First-principles data

UAuP2 [I4/mmm] by PBEsol+SOC => average DOS within approximately ±0.2 eV of the Fermi level 1.322 states/eV per atom
Al2TeO6 [P-31m], +3% biaxial strain in the (11-20) plane by SCAN => average volume per atom 9.6 Å³/atom
SnGePb4 [Cm], -1% uniaxial strain along [010] by r2SCAN => longest Sn–neighbour distance in the first coordination sphere 2.928 Å, average Poisson strain 0.341 %
Cu3AgGe2S4Se2 [P1] by r2SCAN => formation enthalpy -0.35 eV/atom
YFe2Sn2 [I4/mmm] by r2SCAN => average volume per atom 20.5 Å³/atom
ordered Sc3As2Te0.5S0.5 [C2/m], +2% strain applied along the [001] axis by r²SCAN+D3(BJ)-ATM => average DOS within approximately ±0.4 eV of the Fermi level 0.346 states/eV per atom, strain energy per atom 3.553 meV atom⁻¹, σ (uniaxial, tension positive) 2.752 GPa
CsTcF6 [R-3m], biaxially strained by +1.5% in the (0001) plane by PET-OMat-S (machine-learned potential) => average volume per atom 20.5 Å³/atom
CuCN2 (copper(II) carbodiimide) [P63/mmc] by r2SCAN (remark: doubtful: the cell is unstable against strain in DFT) => elastic modulus C11 69.35 GPa, elastic modulus C12 150.9 GPa, elastic modulus C13 93.38 GPa, elastic modulus C33 372.3 GPa, elastic modulus C44 15.81 GPa
Al2SiSe [R-3m] by optB86b-vdW => average DOS within approximately ±0.2 eV of the Fermi level 0.320 states/eV per atom, average vF 8.512 10⁵ m/s
La3Fe2Ge2 [Immm] by HSE03+SOC => average volume per atom 23.2 Å³/atom
TiCo2Al2 [R3m], under uniaxial strain of -3% in the [0001] direction, other dimensions fixed by PBEsol => net magnetic moment μ 0.19 Bohr magnetons per atom
Co7Pd2 [P-31m] by PBEsol => average volume per atom 11.5 Å³/atom
Hf2NbSn [Cmcm] by HISS => computed band gap 0.00 eV
Ti4Mn3Fe [P4/mmm] by mBEEF => average DOS within approximately ±0.4 eV of the Fermi level 1.089 states/eV per atom
Sr6In2O [Fm-3m], -0.5% strain applied along the [111] axis by MACE-MPA-0 (machine-learned potential) => strain energy per atom 0.133 meV atom⁻¹, σ (uniaxial, tension positive) -0.252 GPa
ordered Sc0.375Ga0.125Al0.5N [Cm], biaxially strained by -1% in the (010) plane by r2SCAN => strain energy per atom 2.284 meV atom⁻¹, mean in-plane stress σ∥ (positive = tensile) -2.899 GPa